Computed values

Calculations on the gas-phase ion-pair formation e⁻ + Sr(C5Me5)2 → Sr(C5Me5)⁺ + C5Me5⁻ + e⁻ with ωB97M-V//ωB97X-D3(BJ) (remark: not checked against measurements) yield a reaction threshold energy from thermochemistry at 0 K of 6.77 eV.
Calculations on gaseous CoS (name: cobalt monosulfide) with PBE0-D3(BJ)//ωB97X-D3(BJ) (remark: not checked against measurements) yield a vertical ionization energy of 8.31 eV, an adiabatic ionization energy of 8.30 eV and a vertical electron affinity of 1.62 eV.